Calculated properties

Calculations on Cu₂ZnAl₂Se₅ (Cm) with DFT-r2SCAN yield an E_form of -0.76 eV/atom.
With DFT-PBEsol, we obtain for NbW₆ (R3̄m) an atomic volume of 15.9 Å³ per atom.
Calculations on Ba₂LaRuO₆ (R3̄) (ε_[112̄0] = +2%, uniaxial) with DFT-PBEsol (remark: not the ground state; without LO-TO splitting) yield a highest-frequency Γ mode without LO–TO splitting of 722 cm^-1.
Calculations on ordered In₀.₇₅Ga₀.₂₅As (P4̄m2) with PET-OMAD-S (machine-learned potential) (remark: without LO-TO splitting) yield a highest-frequency Γ mode without LO–TO splitting of 236 cm^-1.
With LAK, we obtain for GaBNP (P3m1) ((0001) plane strained biaxially by -1.2%) a directionally averaged hole effective mass (harmonic mean) of 0.391 m₀, a strain energy of 5.031 meV atom⁻¹ and an average of the two in-plane principal stresses (tension taken as positive) of -5.073 GPa.
With DFT (LDA), we obtain for GeSb₄Se₇ (P3̄m1) (shear strain of +4.5% between the [11̄00] and [0001] directions) a strain energy of 6.812 meV atom⁻¹ and a σ_shear of 2.008 GPa.
Calculations on SrAgSi (P63/mmc) with PET-MAD-S 1.6 (machine-learned potential) yield an E_form of -0.39 eV/atom.
With DFT-PBEsol, we obtain for SrCu₄As₂ (R3̄m) a lowest Γ-point phonon frequency excluding acoustic modes (imaginary reported as negative) of 63.16 cm^-1.
With DFT (LDA), we obtain for MoVSi (P4/nmm) (remark: doubtful: it includes the strain energy of another functional's geometry) an E_form of -0.42 eV/atom.
With PET-MAD-S 1.6 (machine-learned potential), we obtain for TaNbMoP₃ (Cm) a lowest Γ-point phonon frequency excluding acoustic modes (imaginary reported as negative) of 135.2 cm^-1.
Calculations on Ga₃NAs₂ (P3m1) ((101̄0) plane strained biaxially by +2.4%) with rSCAN yield a DOS near E_F (about ±0.2 eV) of 0.081 states/eV per atom.
Calculations on Ag₂SnSTeSe (Cc) with DFT-r2SCAN yield an average nearest-neighbor distance around Se (CN = 4) of 2.632 Å and an average nearest-neighbor distance around Te (CN = 4) of 2.775 Å.
Calculations on Ti₄RhPd (P4/mmm) ((001) plane strained biaxially by -1%) with AM05 yield an atomic volume of 15.1 Å³ per atom.
Calculations on scheelite-type barium molybdate(VI) ((001) plane strained biaxially by +0.75%) with DFT-r2SCAN yield a lowest Γ-point phonon frequency excluding acoustic modes (imaginary reported as negative) of 78.69 cm^-1, an average electronic part of the relative permittivity of 3.364, a zero-frequency electronic refractive index (directional average) of 1.834 and a double refraction (n_e − n_o) of -0.007.
Calculations on IrPdCuGa (F4̄3m) with PET-OMat-S (machine-learned potential) (remark: without LO-TO splitting) yield a highest-frequency Γ mode without LO–TO splitting of 206 cm^-1.
With DFT-r2SCAN, we obtain for In₂AlNSb₂ (I4̄m2) an E_form of 0.06 eV/atom.
With DFT-PBEsol, we obtain for Ba2LuPO6 (Fm-3m) (-0.8% biaxial strain in the (001) plane) a strain energy of 1.647 meV atom⁻¹ and an average of the two in-plane principal stresses (tension taken as positive) of -2.694 GPa.
With DFT-r2SCAN, we obtain for Sc₂InAlN₄ (R3m) (under biaxial strain of +2.25% in the (0001) plane, other dimensions fixed) a strain energy of 17.52 meV atom⁻¹ and an average of the two in-plane principal stresses (tension taken as positive) of 11.23 GPa.
With r2SCAN+D3(BJ), we obtain for BaSr₅O₆ (P6̄2m) a theoretical electronic band gap of 3.35 eV.
Calculations on Li₃NbSe₃Te (R3m) with MGGAC yield a CBM effective mass of 1.74 m₀.
Calculations on Rb₂TaSCl₅ (I4mm) with HSE06+BSE yield a lowest direct exciton binding energy of 1.875 eV and an optical gap (lowest bright exciton) of 2.366 eV.
Calculations on La₂Al₃Ge (P6̄m2) with optB86b-vdW yield a DOS near E_F (about ±0.2 eV) of 0.456 states/eV per atom.
Calculations on Mg₂YAs₂ (P3̄m1) with DFT-PBEsol yield a bulk elastic modulus of 69 GPa.
With HSE06+D3(BJ), we obtain for Ga₂TeS₄ (C2/m) a directionally averaged hole effective mass (harmonic mean) of 0.567 m₀, a shear modulus (VRH average) of 19.05 GPa, a Hill Young's modulus E_H of 46.08 GPa, a Γ-point frequency of the computational cell's topmost phonon branch of 419.6 cm^-1 and a Poisson's ratio (Voigt–Reuss–Hill average) of 0.209.